DFT results

r2SCAN run on FeCoPt2 (Cmmm) finished: site moments (Fe) = 3.35 μB, site moments (Co) = 2.20 μB, site moments (Pt) = 0.41 μB